An In atom (with a share of the trapped electrons; neighbours O at 2.15, 2.19 and 2.33 Å; nearest metal In at 2.87 Å; 2.96 Å from the defect) at an O vacancy holding one H (charge -1; as H on metal; the missing O was bonded to 2 In, 1 Ga and 1 Zn; nearest metals Ga at 1.7 Å, Zn at 2.6 Å, In at 2.6 Å, In at 3.0 Å and Zn at 3.4 Å) in low-density a-InGaZnO4 (ρ = 4.75 g/cm³) was studied in HSE06 on r2SCAN geometries (remark: such values missed their lab check, which had only other elements; a learned potential made the glass; it may ionize in a larger cell; metals trap two of the electrons, and in HSE06 such forms are almost never as stable as charge +1; includes a lasting rearrangement of the glass; the sign means little, as η is near 1), where its quadrupole coupling C_Q of ¹¹⁵In equals 287 MHz and its field-gradient asymmetry η equals 0.96.
An In atom (bonded to 6 O; to 7 O without the defect; 3.92 Å from the defect) at an O vacancy (charge +2; the missing O was bonded to 2 In and 2 Zn; nearest metals In at 2.0 Å, Zn at 2.3 Å, Zn at 2.3 Å, In at 3.0 Å and Zn at 3.4 Å) in amorphous In-Ga-Zn-O (In:Ga:Zn = 3:1:1) was studied in LAK on r2SCAN geometries (remark: such values missed their lab check, which had only other elements; a learned potential made the glass; includes a lasting rearrangement of the glass), where its quadrupole coupling C_Q of ¹¹⁵In equals 330 MHz.